DFT results

crystal; theory; valence-band edge of the film above that of the substrate [eV]; conduction-band edge of the film above that of the substrate [eV]
triclinic HfZrO₄(101) [baddeleyite (-101)] on top of ScF₃(110); r²SCAN+rVV10 with HSE06 band edges; 3.85; 0.43
Fm-3m HfO2(110) on Fddd Sc2S3(001); r²SCAN+rVV10 with HSE06 band edges; -1.38; 2.12
tetragonal HfO₂(100) on top of Rh₂S₃(010); r²SCAN+rVV10 with HSE06 band edges; -0.89; 4.27
LaOBr(001) on top of KNO₃(112̄0); r²SCAN+rVV10 with HSE06 band edges; 1.02; 0.99